With TASK, we obtain for a C vacancy near the SiO<sub>2</sub>/4H-SiC interface on the polar faces (model 3) (C-terminated (000-1) 4H-SiC/SiO<sub>2</sub> interface 2, site 3.2 Å from it on the 4H-SiC side, bonded to 4 Si) (remark: one site in one model; includes a wider rearrangement of the stack; the carrier is trapped on other atoms nearby; involves a charge that breaks a bond of the interface's own; the same calculation in HSE06 missed its lab check) a defect level (0/-2) above E<sub>V</sub> of 4H-SiC of 2.30 eV.